Simulation summary

crystal  system  theory  remark  result
amorphous phase of In-Ga-Zn-O with 5:1:3 cation stoichiometry  O atom (bonded to 1 In and 3 Zn; 2.96 Å from the defect) at an O vacancy holding two H (charge +2; as one H on metal and a hydroxyl; the missing O was bonded to 2 In, 1 Ga and 1 Zn; nearest metals In at 2.2 Å, Zn at 2.2 Å, In at 2.3 Å, Ga at 2.3 Å and In at 3.4 Å)  LAK on r2SCAN geometries  such values missed their lab check; a learned potential made the glass  ¹⁷O NMR quadrupolar coupling parameter C_Q -1.66 MHz
a-Ga-Zn-O (cation ratio Ga:Zn = 1:1)  O atom (bonded to 2 Ga and 1 Zn at 1.85 to 1.94 Å), defect-free quenched configuration #4  r2SCAN with semicore states  such values missed their lab check; a learned potential made the glass  ¹⁷O NMR quadrupolar coupling parameter C_Q 5.60 MHz
amorphous phase of In-Ga-Zn-O with 10:1:1 cation stoichiometry  O atom (bonded to 4 In at 2.05 to 2.29 Å), defect-free quenched configuration #6  LAK on r2SCAN geometries  such values missed their lab check; a learned potential made the glass  ¹⁷O NMR quadrupolar coupling parameter C_Q 1.47 MHz
amorphous phase of In-Ga-Zn-O with 3:2:1 cation stoichiometry  O atom (bonded to 3 In and 1 Zn; 2.98 Å from the defect) at an O vacancy (charge +2; the missing O was bonded to 2 In, 1 Ga and 1 Zn; nearest metals In at 2.4 Å, In at 2.5 Å, Ga at 2.6 Å, Zn at 2.9 Å and Zn at 3.0 Å)  HSE06 on r2SCAN geometries  such values missed their lab check; a learned potential made the glass  ¹⁷O NMR quadrupolar coupling parameter C_Q -3.74 MHz
amorphous phase of In-Ga-Zn-O with 1:1:2 cation stoichiometry  O atom (bonded to 2 In and 1 Ga; 2.75 Å from the defect) at an O vacancy holding two H (charge 0; as two H on metals; the missing O was bonded to 2 In and 2 Zn; nearest metals Zn at 1.8 Å, In at 2.2 Å, In at 2.4 Å, Zn at 2.6 Å and Ga at 3.3 Å)  LAK on r2SCAN geometries  such values missed their lab check; a learned potential made the glass  ¹⁷O NMR quadrupolar coupling parameter C_Q 3.95 MHz
amorphous Ga-Zn oxide (Ga:Zn = 5:1)  O atom (bonded to 3 Ga at 1.83 to 1.98 Å) (the higher in coupling of 2 such), defect-free, quenched sample 7  r2SCAN with semicore states  such values missed their lab check; a learned potential made the glass  ¹⁷O NMR quadrupolar coupling parameter C_Q 5.30 MHz
amorphous phase of In-Ga-Zn-O with 2:1:3 cation stoichiometry  O atom (bonded to 2 In, 1 Ga and 1 Zn at 1.85 to 2.50 Å), defect-free quenched configuration #4  LAK on r2SCAN geometries  such values missed their lab check; a learned potential made the glass; the sign means little, as η is near 1  ¹⁷O NMR quadrupolar coupling parameter C_Q -3.66 MHz
amorphous In-Zn oxide (In:Zn = 2:1)  O atom (bonded to 2 In and 2 Zn at 1.99 to 2.32 Å), defect-free, quenched sample 8  r2SCAN with semicore states  such values missed their lab check; a learned potential made the glass  ¹⁷O NMR quadrupolar coupling parameter C_Q 2.39 MHz
a-In-Ga-O (cation ratio In:Ga = 3:1)  O atom (of a hydroxyl; neighbours In at 2.17 Å (which has 6 O), In at 2.20 Å (6 O); H at 0.972 Å; 0.97 Å from the defect) at interstitial H (charge -1; as a hydroxyl; nearest metals In at 2.4 Å, In at 2.6 Å, In at 2.8 Å, In at 2.8 Å and In at 3.5 Å)  r²SCAN  such values missed their lab check; a learned potential made the glass; it may ionize in a larger cell; metals trap two of the electrons, and in HSE06 such forms are almost never as stable as charge +1; includes a lasting rearrangement of the glass; the sign means little, as η is near 1  ¹⁷O NMR quadrupolar coupling parameter C_Q -6.12 MHz; asymmetry η<sub>Q</sub> of the quadrupole coupling tensor 0.89
a-In-Zn-O (cation ratio In:Zn = 1:1)  O atom (bonded to 2 In and 2 Zn; 3.32 Å from the defect) at an O vacancy (charge +2; the missing O was bonded to 4 In; nearest metals In at 1.7 Å, In at 2.5 Å, In at 2.7 Å, In at 2.7 Å and Zn at 3.5 Å)  HSE06 on r2SCAN geometries  such values missed their lab check; a learned potential made the glass; the structure isn't a minimum in HSE06  ¹⁷O NMR quadrupolar coupling parameter C_Q -4.22 MHz
a-In-Ga-O (cation ratio In:Ga = 1:1)  O atom (bonded to 3 In; 2.38 Å from the defect) at interstitial H (charge +1; as a hydroxyl; nearest metals In at 2.5 Å, Ga at 2.7 Å, In at 2.7 Å, In at 2.8 Å and Ga at 2.9 Å)  r²SCAN  such values missed their lab check; a learned potential made the glass  ¹⁷O NMR quadrupolar coupling parameter C_Q 4.18 MHz; asymmetry η<sub>Q</sub> of the quadrupole coupling tensor 0.26
amorphous phase of In-Ga-Zn-O with 1:2:1 cation stoichiometry  O atom (bonded to 3 In; 3.01 Å from the defect) at interstitial H (charge +1; as a hydroxyl; nearest metals Zn at 2.4 Å, Ga at 2.4 Å, In at 2.6 Å, In at 2.6 Å and In at 2.7 Å)  HSE06 on r2SCAN geometries  such values missed their lab check; a learned potential made the glass  ¹⁷O NMR quadrupolar coupling parameter C_Q 5.31 MHz
amorphous In-Ga-Zn oxide (In:Ga:Zn = 3:1:1)  O atom (bonded to 3 In and 1 Ga at 2.00 to 2.32 Å), defect-free, quenched sample 6  r2SCAN with semicore states  such values missed their lab check; a learned potential made the glass  ¹⁷O NMR quadrupolar coupling parameter C_Q 2.37 MHz
amorphous phase of In-Ga-Zn-O with 5:1:6 cation stoichiometry  O atom (bonded to 1 Ga and 3 Zn; 2.48 Å from the defect) at interstitial H (charge -1; as H on metal; nearest metals Zn at 1.6 Å, Zn at 1.9 Å, In at 2.0 Å, Zn at 2.2 Å and In at 3.4 Å)  LAK on r2SCAN geometries  such values missed their lab check; a learned potential made the glass; usually not the lowest form at this charge; the sign means little, as η is near 1  ¹⁷O NMR quadrupolar coupling parameter C_Q 2.37 MHz
a-Ga-Zn-O (cation ratio Ga:Zn = 2:1)  O atom (of a hydroxyl; neighbours Zn at 1.98 Å (which has 3 O), Zn at 2.00 Å (4 O); H at 0.977 Å; 0.98 Å from the defect) at interstitial H (charge -1; as a hydroxyl; nearest metals Zn at 2.2 Å, Zn at 2.5 Å, Ga at 2.5 Å, Ga at 2.7 Å and Ga at 2.7 Å)  HSE06 on r2SCAN geometries  such values missed their lab check; a learned potential made the glass; the structure isn't a minimum in HSE06; metals trap two of the electrons; includes a lasting rearrangement of the glass  ¹⁷O NMR quadrupolar coupling parameter C_Q -5.97 MHz; asymmetry η<sub>Q</sub> of the quadrupole coupling tensor 0.58
a-In-Ga-O (cation ratio In:Ga = 1:2)  O atom (bonded to 3 In and 1 Ga; 3.05 Å from the defect) at an O vacancy holding one H (charge -1; as H on metal; the missing O was bonded to 2 In and 1 Ga; nearest metals In at 1.9 Å, In at 1.9 Å, Ga at 1.9 Å, In at 3.3 Å and Ga at 3.5 Å)  r²SCAN  such values missed their lab check; a learned potential made the glass; metals trap two of the electrons, and in HSE06 such forms are almost never as stable as charge +1  ¹⁷O NMR quadrupolar coupling parameter C_Q 2.62 MHz; asymmetry η<sub>Q</sub> of the quadrupole coupling tensor 0.38